| Crystal | Symmetry | System | Functional | Remark | Result |
|---|---|---|---|---|---|
| BiGaTe3 | - | two-dimensional (2D) nanosheet | r2SCAN+D3(BJ) | doubtful | electron affinity (EA) 4.9 eV |
| HgZnTe2 | P-4m2 | - | DFT-PBEsol | - | unit cell dimension a 4.431 Å; c lattice constant 6.311 Å; ρ 6.984 g/cm^3; mean distance to the closest neighbouring atom 2.682 Å |